Calculated properties

Calculations on RbTiCl4 [Cmcm] with r2SCAN+U yield a largest site-resolved magnetic moment of 0.83 μB, a volume magnetization μ$_{0M}$ of 0.00 T and an energy gain of the FM state over the most stable alternative spin configuration of -15 meV per magnetic atom. With r2SCAN with spin-orbit coupling, we obtain for cesium tantalum sulfide (Cs3TaS4) [I-43m, cubic] a split-off energy Δ$_{0}$ at the VBM in r²SCAN of 0.031 eV, a valence-band-edge spin splitting calculated with r²SCAN of 0.000 meV, a CB-edge spin splitting Δ$_{c}$ from r2SCAN of 1 meV and a valley splitting at the valence band maximum (r2SCAN) of 0.000 meV. Calculations on hexagonal VRbF$_{3}$ [P6$_{3}$/mmc, hexagonal] (element: V) with r2SCAN+U+V (U and V by linear response) yield a r2SCAN+U+V max. site moment of 2.28 μB. Calculations on chalcopyrite CuBSe$_{2}$ with HSEsol yield an average volume per atom of 16.5 Å3/atom. With DFT (r2SCAN), we obtain for monoclinic AlNi$_{3}$Li$_{4}$O$_{8}$ [C2/m, monoclinic] an average volume per atom of 8.2 Å3/atom. With DFT (r2SCAN), we obtain for CrNbO4 [I41md] a formation energy of -2.71 eV per atom. With r2SCAN+rVV10, we obtain for tetragonal ThRb$_{2}$I$_{4}$Cl$_{2}$ [I4/mmm, tetragonal] a density of 4.40 g/cc and a cohesive energy of 3.69 eV per atom. With DFT (PBE), we obtain for CePdGa6 intermetallic [P4/mmm, tetragonal] a density of 7.24 g/cc, an E$_{hull}$ (compound itself excluded from the hull) of -7 meV per atom, a cohesive energy of 3.46 eV per atom and a total density of states (TDOS) at E$_{F}$ of 0.68 per eV per atom. With DFT (r2SCAN), we obtain for tetragonal NpRb$_{3}$O$_{5}$ [P4/mmm, tetragonal] a magnetic moment per atom of 0.00 Bohr magnetons per atom. Calculations on monoclinic Cs$_{3}$As$_{7}$ [P2$_{1}$/m, monoclinic] with r2SCAN+rVV10 yield a formation energy of -0.46 eV per atom. Calculations on trigonal CrSe$_{2}$O$_{6}$ [P$\bar{3}$, trigonal] with DFT (r2SCAN) yield a magnetic moment per atom of 0.00 Bohr magnetons per atom. Calculations on ScNi2Zn [Fm-3m] with DFT (r2SCAN) yield a formation energy of -0.40 eV per atom. With rev-vdW-DF2, we obtain for rhombohedral perovskite cesium germanium tribromide a magnetic moment per atom of 0.00 Bohr magnetons per atom. Calculations on tetragonal SnPbCs [I$\bar{4}$, tetragonal] with DFT (r2SCAN) yield a magnetic moment per atom of 0.00 Bohr magnetons per atom. Calculations on monoclinic InIBr$_{2}$ [C2/m, monoclinic] with HSEsol yield a formation energy of -0.84 eV per atom. With hybrid DFT (HSE06), we obtain for LiAl(SO4)2 [P-4] a calculated electronic band gap of 7.73 eV. Calculations on Tl3CdSbO5 [P1] with r2SCAN+rVV10 yield a density of 8.17 g/cc, an E$_{hull}$ (compound itself excluded from the hull) of 47 meV per atom and a cohesive energy of 3.72 eV per atom. Calculations on orthorhombic beryllium silicate (Be$_{2}$SiO$_{4}$) [Pnnm, orthorhombic] with DFT (r2SCAN) yield a bulk modulus B of 249 GPa. As measured, Be2SiO4 (phenacite, R-3) has a bulk modulus of 212.8 GPa (single crystal, 298 K, adiabatic). With DFT (r2SCAN), we obtain for BaThO3 [Pnma] a calculated minimum direct energy gap of 4.14 eV. With DFT (r2SCAN), we obtain for monoclinic Hf$_{2}$GeO$_{6}$ [P2/c, monoclinic] a magnetic moment per atom of 0.00 Bohr magnetons per atom. Calculations on tetragonal CdAg$_{2}$O$_{4}$ [I4$_{1}$/a, tetragonal] with an optimally tuned hybrid (PBE-based, with a spin-orbit correction) yield a calculated difference between the minimum direct gap and the fundamental gap with the optimally tuned hybrid functional of 0.02 eV. Calculations on orthorhombic Pd$_{3}$Fe$_{11}$Li$_{2}$N$_{4}$ [Pmmm, orthorhombic] with DFT (r2SCAN) yield a formation energy of -0.18 eV per atom. With DFT (r2SCAN), we obtain for cubic Er$_{2}$CaO$_{4}$ [Fd$\bar{3}$m, cubic] an average volume per atom of 15.3 Å3/atom. Calculations on rhombohedral BiRbO$_{2}$ [R$\bar{3}$m, rhombohedral] with DFT (r2SCAN) yield an average volume per atom of 18.6 Å3/atom.